Computed values

According to r²SCAN, Sr$_6$Pt$_2$N [P2$_1$/c, No. 14] has a ρλ product along the least favorable axis of 54.3 ×10⁻¹⁶ Ω m².

At the r²SCAN level, SrMgCuGe$_2$ [I$\bar{4}$m2, No. 119] shows a ρλ product along the least favorable axis of 25.2 ×10⁻¹⁶ Ω m².

At the r²SCAN level, ZrCuGaGe [P4/nmm] shows a ρλ product along the least favorable axis of 12.9 ×10⁻¹⁶ Ω m².

According to r²SCAN, Sc2MnZn6 [P-3m1] has a ρλ product along the least favorable axis of 27.2 ×10⁻¹⁶ Ω m².

According to r²SCAN, La$_2$Ni$_3$Si [P6$_3$/mmc, No. 194] has a ρλ product along the least favorable axis of 30.8 ×10⁻¹⁶ Ω m².

At the r²SCAN+rVV10 level, Sr$_4$InN [Cmcm, No. 63] shows a ρλ product along the least favorable axis of 160 ×10⁻¹⁶ Ω m² and a spin polarization of the current of 51 %.

At the r²SCAN level, Li$_2$NpZr$_2$S$_6$ [C2/m, No. 12] shows a ρλ product along the least favorable axis of 85.1 ×10⁻¹⁶ Ω m².

According to r²SCAN, LaNi3Cu [Imma] has a ρλ product along the least favorable axis of 32.4 ×10⁻¹⁶ Ω m² and a spin polarization of the current of 14 %.

According to r²SCAN+rVV10, Cs$_2$Pd$_2$ThTe$_4$ [C2/m, No. 12] has a ρλ product along the least favorable axis of 697 ×10⁻¹⁶ Ω m².

At the r²SCAN level, VFe$_{14}$Si [Cmmm, No. 65] shows a ρλ product along the least favorable axis of 15.0 ×10⁻¹⁶ Ω m² and a spin polarization of the current of 46 %.

At the r²SCAN level, Ni$_2$BeSi$_2$ [P$\bar{3}$m1, No. 164] shows a ρλ product along the least favorable axis of 14.1 ×10⁻¹⁶ Ω m².

According to r²SCAN, La$_2$AuZn$_5$ [Cmcm, No. 63] has a ρλ product along the least favorable axis of 31.5 ×10⁻¹⁶ Ω m².

According to r²SCAN, TiTa$_2$Nb$_2$B$_6$ [Cmmm, No. 65] has a ρλ product along the least favorable axis of 19.0 ×10⁻¹⁶ Ω m².

According to r²SCAN, SrNiPdAs2 [I-4m2] has a ρλ product along the least favorable axis of 16.0 ×10⁻¹⁶ Ω m².

According to r²SCAN, Co$_5$Ni$_2$Ga [Amm2, No. 38] has a ρλ product along the least favorable axis of 16.4 ×10⁻¹⁶ Ω m² and a spin polarization of the current of 78 %.

According to r²SCAN, Sc3PtGa2 [P4/mmm] has a ρλ product along the least favorable axis of 26.9 ×10⁻¹⁶ Ω m².

According to r²SCAN, Ni$_4$Cu$_3$Ga$_2$ [P$\bar{3}$m1, No. 164] has a ρλ product along the least favorable axis of 25.8 ×10⁻¹⁶ Ω m².

According to r²SCAN, Y$_4$ScAl$_5$ [P4/mmm, No. 123] has a ρλ product along the least favorable axis of 33.4 ×10⁻¹⁶ Ω m².

According to r²SCAN+rVV10, CdBi2 [C2/m] has a ρλ product along the least favorable axis of 19.2 ×10⁻¹⁶ Ω m².

According to r²SCAN, NbV$_2$Ga$_2$ [P4/mbm, No. 127] has a ρλ product along the least favorable axis of 31.7 ×10⁻¹⁶ Ω m².

According to r²SCAN, Sc$_2$Pd$_3$Zn$_2$ [C2/m, No. 12] has a ρλ product along the least favorable axis of 18.6 ×10⁻¹⁶ Ω m².

At the r²SCAN level, Y$_2$MnNi$_4$Ge$_3$ [P$\bar{4}$m2, No. 115] shows a ρλ product along the least favorable axis of 55.0 ×10⁻¹⁶ Ω m².

According to r²SCAN, Hf$_2$SiAs$_3$ [P$\bar{4}$m2, No. 115] has a ρλ product along the least favorable axis of 68.6 ×10⁻¹⁶ Ω m².

According to r²SCAN, Y3RuPt2 [P4/mmm] has a ρλ product along the least favorable axis of 17.3 ×10⁻¹⁶ Ω m².